Computed values

| compound | space group | case | functional | remark | result |
|---|---|---|---|---|---|
| sapphire (Al₂O₃) | - | Ca-vacancy pair (CaAl–VO), charge 0, spin 1/2, about C1 symmetry, nucleus: Al with 5 O at 1.83 to 1.96 Å, with the most spin | PBEsol on HSE06 geometries | - | site spin magnetisation (Voronoi-cell integration) 0.256 electrons |
| wurtzite ZnO | P6₃mc | N-S pair (NO–SO), Q = 0, S = 1/2, point group ~Cs | PBEsol on HSE06 geometries | - | total net spin on nitrogen atoms 0.49 electrons; total net spin on oxygen atoms 0.20 electrons; total net spin on sulfur atoms 0.13 electrons; total net spin on zinc atoms 0.18 electrons |
| gaseous WEtF5 | - | name: ethylpentafluorotungsten | binary-encounter-Bethe (BEB) theory on G0W0 levels//ωB97X-D3(BJ) | not checked against measurements | maximum total EI cross section 15.4 Å²; energy of the electron-impact ionisation cross-section maximum 100 eV |
| trigonal LiNbO₃ | - | K interstitial (Kᵢ), dopant-favourable growth limit, μ_K − μ_K(elemental) = -1.65 eV | r2SCAN with HSE06 band edges | a lower state may be missing; the guest may have taken a host atom's site; not checked against measurements | formation energy (charge +1, Fermi level at VBM) -1.28 eV; defect formation energy at mid-gap 1.23 eV |
| 16-formula-unit rock-salt MgO supercell with 2 Al_Mg and 1 V_Mg | - | lowest-energy configuration found, zero stress, space group I4/mmm, pseudocubic axes with a ≤ b ≤ c | DFT (LDA) | the same calculation in r2SCAN+rVV10 missed its lab check | soft phonon frequency for polarization along a 175 1/cm; soft-mode frequency ωs in the b direction 372 1/cm; ω_soft (E ∥ c) 372 1/cm; soft-mode fraction of the ionic dielectric tensor component ε_ion,aa 0.66; soft-mode fraction of the ionic dielectric constant along b 0.20; ratio of the soft-mode dielectric strength to the ionic permittivity along c 0.20 |
| gaseous Al(CF3)2 | - | name: bis(trifluoromethyl)aluminium | G0W0@ωB97X-D3(BJ)//ωB97X-D3(BJ) | not checked against measurements | electron binding energy of occupied level 13, numbered downward from the highest with degenerate levels taken together 37.9 eV; electron binding energy of occupied level 14, numbered downward from the highest with degenerate levels taken together 40.4 eV |
| Ru/o-HfO₂/Ru stack in short circuit ((111)-oriented Pca2_1 film, (0001)-oriented metal) | - | 6 cation planes thick, hcp Ru strained to fit the film, abrupt single-domain model, polarization counted from cubic fluorite, polarized from bottom to top, with one O vacancy just under cation plane 6 from the bottom (by its place in the cubic fluorite), on a site that is threefold in the bulk, one per 45 Å², neutral cell, planes counted from the interface that the polarization points away from | r2SCAN+rVV10 | not checked against measurements | out-of-plane component of the cation–anion relative polar displacement for cation layer 1 0.13 angstrom; out-of-plane component of the cation–anion relative polar displacement for cation layer 2 0.16 angstrom; out-of-plane component of the cation–anion relative polar displacement for cation layer 3 0.15 angstrom; out-of-plane component of the cation–anion relative polar displacement for cation layer 4 0.15 angstrom; out-of-plane component of the cation–anion relative polar displacement for cation layer 5 0.15 angstrom; out-of-plane component of the cation–anion relative polar displacement for cation layer 6 0.43 angstrom |
| NiAl | Pm3̄m | B randomly substituted for Al, 12% of Al sites, equivalent to 6.1 per 100 total lattice sites | r2SCAN on PBEsol geometries | many defects may have changed form on relaxing | density of states at the Fermi level 0.37 states/(eV atom) |
| GaN(101̄0), clean except for one Si in the nearest like top site not bonded to the site | - | reaction H* + H* → H2(g) (recombinative desorption) at two bonded surface atoms (Ga-H and N-H), lateral cell area of 1.32 nm² | rev-vdW-DF2//r2SCAN+rVV10 | not checked against measurements | E_rxn to fully separated products 1.75 eV; reaction energy to the adsorbed products, before desorption 1.63 eV; desorption energy of the volatile product 0.12 eV |
| hydroxylated monoclinic HfO2(-111), with 2.3 terminal OH and 2.3 bridging OH per nm² | - | reaction O-H* + HfCl4 → O-HfCl3* + HCl (first ligand exchange), 1.31 nm² cell | HSE06-D3(BJ)//r2SCAN+rVV10 | r2SCAN+rVV10 missed its lab check on barriers; other bonds change too | activation energy from the adsorbed state 1.09 eV |
| diffusion of the Ti self-interstitial along the Σ3 (111)[1-10] symmetric tilt grain boundary in rock-salt TiN | - | - | RPBE | not checked against measurements | E_segr vs the same defect in bulk TiN (<0 = bound) -1.47 eV |
| pristine m-ZrO₂(1̄11) surface | - | band of the skeletal bend at N bonded to two C and two Zr (mixed with the rock of CH3 bonded to N; the higher in wavenumber of 2 such; one mode per cell) at the reacting site after the step SiMe3(NMe2) → SiMe3* + NMe2*, A_cell = 1.3 nm² | r2SCAN+rVV10 | the product may have lower forms | participation of the named motion in the band 59 % |
| diamond cubic Si | Fd-3m | Au on Si's site next to Bi on Si's site, charge -1, spin 1/2, about C1 symmetry, nucleus: Si with 3 Si at 2.32 to 2.36 Å and 1 Au at 2.37 Å, 3.91 Å from the atom with the most spin | hybrid DFT (HSE06) | the isotropic part lacks core polarization | ²⁹Si a_iso -84.1 MHz; b(²⁹Si) (A∥ = a + 2b) -21.0 MHz |
| a-In–Ga–Zn–O with cation ratio In:Ga:Zn = 2:1:3 | - | In atom (bonded to 6 O at 2.09 to 2.24 Å), defect-free, melt-quenched sample 4 | HSE06 on r2SCAN geometries | such values missed their lab check, which had only other elements; a learned potential made the glass | indium-115 quadrupolar coupling C_Q -161 MHz |
| amorphous In-Ga oxide (In:Ga = 1:1) | - | O atom (bonded to 3 In and 1 Ga; 3.43 Å from the defect) at interstitial H (charge +1; as a hydroxyl; nearest metals In at 2.7 Å, In at 2.7 Å, In at 2.8 Å, Ga at 3.0 Å and Ga at 3.4 Å) | HSE06 on r2SCAN geometries | such values missed their lab check; a learned potential made the glass; the sign means little, as η is near 1 | C_Q(¹⁷O) 2.85 MHz |
| non-crystalline In-Zn oxide of metal composition In:Zn = 1:5 | - | O atom (bonded to 2 In and 2 Zn at 1.98 to 2.21 Å), defect-free, melt-quenched sample 5 | DFT (r2SCAN) | such values missed their lab check; a learned potential made the glass | C_Q(¹⁷O) 1.83 MHz; ηQ 0.85 |
| a-In–Ga–Zn–O with cation ratio In:Ga:Zn = 1:3:6 | - | In atom (bonded to 5 O; 3.62 Å from the defect) at an O vacancy (charge +2; the missing O was bonded to 1 Ga and 2 Zn; nearest metals Zn at 2.3 Å, Zn at 2.4 Å, Ga at 2.5 Å, Zn at 2.9 Å and Ga at 3.0 Å) | HSE06 on r2SCAN geometries | such values missed their lab check, which had only other elements; a learned potential made the glass | indium-115 quadrupolar coupling C_Q 183 MHz |
| O* on Ir(111) with 6.8 pre-adsorbed CN* per nm² | - | lateral cell area: 1.03 nm² | rev-vdW-DF2 | this method missed its lab check on clean surfaces; the layer rearranges into a higher form than its reference, and a lower one may exist; the search may have missed a lower arrangement of the layer | formation energy (reference species: H₂O(g), H₂(g)) 1.14 eV; coverage-induced change in adsorption energy from the clean surface (positive if weaker) 0.70 eV |
| perovskite SrHfO3 with 6 Sn for Hf in 8 formula units | - | one quasi-random cell, stress-free, space group P-1, pseudocubic axes a ≤ b ≤ c, single domain at 0 K and fixed strain | r2SCAN+rVV10 with PBEsol's Born charges and ε∞ | this method missed its lab check | lowest principal static dielectric constant 16.6; middle eigenvalue of ε_static 17.9; maximum static dielectric eigenvalue ε_max 19.4 |
| non-crystalline In-Ga oxide of metal composition In:Ga = 1:2 | - | In atom (bonded to 5 O at 2.02 to 2.28 Å), defect-free, melt-quenched sample 6 | HSE06 on r2SCAN geometries | such values missed their lab check, which had only other elements; a learned potential made the glass | indium-115 quadrupolar coupling C_Q 360 MHz |
| m-HfO₂(010) between W(110) electrodes | - | added O atom (bonded to 5 W at 1.93 to 2.31 Å; 2.5 Å into the electrode from the electrode's outer plane) at interstitial O (2.5 Å into the electrode from the electrode's outer plane) in a stack | r2SCAN ΔSCF | atoms' shifts narrowly missed their lab check; one small model of the interface; the shift's zero is unsure by a few tenths of an eV; includes this model's interface dipole | O 1s binding energy shift referenced to the average in defect-free monoclinic HfO₂(010) at 3–5.5 Å from the metal 1.28 eV |
| α-cristobalite SiO₂(101) surface with 4.9 single silanol groups per nm² | - | band of the O-H stretch of OH bonded to Hf (the highest in wavenumber of 3 such; one mode per cell) at the reacting site after the step O-Hf(C5H5)(OH)2* + H2O → O-Hf(OH)3* + CpH (earlier: HfCp(NMe2)3 binds at O-H and loses NMe2 as HNMe2, then H2O replaces the grafted group's NMe2 with OH, releasing HNMe2 (twice)), A_cell = 1.6 nm² | DFT-PBEsol | not checked against measurements; the product may have lower forms; rough, from few k-points | IR band intensity per simulation cell (sum over both field directions parallel to the surface) 170 km/mol |
| gaseous AlEt2 | - | name: diethylaluminium | binary-encounter-Bethe (BEB) theory on G0W0 levels//ωB97X-D3(BJ) | not checked against measurements | electron-impact total ionization cross section (TICS) at 8 eV 0.183 Å²; electron-impact total ionization cross section (TICS) at 10 eV 0.712 Å²; electron-impact total ionization cross section (TICS) at 12 eV 1.43 Å²; electron-impact total ionization cross section (TICS) at 15 eV 3.39 Å²; electron-impact total ionization cross section (TICS) at 20 eV 7.29 Å²; electron-impact total ionization cross section (TICS) at 30 eV 12.4 Å² |
| *HCOOH → *COOH + *H on Mo(321) predosed with fluorine to 10.8 atoms nm⁻² | - | lateral cell area: 1.11 nm² | RPBE//rev-vdW-DF2 | - | transition-state destabilisation relative to the clean surface, both energies referenced to the gas (positive = less stable) 1.74 eV |